Calculated properties

reaction HI* + O* → OH* + I* on Mo(321)
functional: rev-vdW-DF2
I-H distance in the transition state (breaking bond): 1.72 Å
H-O distance in the transition state (forming bond): 1.90 Å
magnitude of the transition state's imaginary frequency (rigid slab): 340 cm-1
net Bader charge on the adsorbate in the transition state: -1.03 e
zero-point correction to the forward barrier: -0.01 eV

reaction HI* + O* → OH* + I* on Si-terminated TaSi2(10-12)
functional: rev-vdW-DF2
remark: the surface itself rearranges
I-H distance in the transition state (breaking bond): 1.77 Å
H-O distance in the transition state (forming bond): 1.44 Å
magnitude of the transition state's imaginary frequency (rigid slab): 302 cm-1
net Bader charge on the adsorbate in the transition state: -1.38 e
zero-point correction to the forward barrier: 0.00 eV

elementary step *HI → *H + *I on the Si-terminated (10-12) surface of NbSi2
functional: rev-vdW-DF2
remark: the surface itself rearranges
I-H distance in the transition state (breaking bond): 1.71 Å
magnitude of the transition state's imaginary frequency (rigid slab): 417 cm-1
net Bader charge on the adsorbate in the transition state: -0.03 e
zero-point correction to the forward barrier: -0.05 eV